Calculations on a neutral Rh-on-Ga antisite defect (5-fold site) in Ca2Rh4InGa3 (P-4m2) (30 atoms/cell) with HSE06 yield a density of states within about 0.4 eV of the Fermi level of 0.360 states/eV per atom.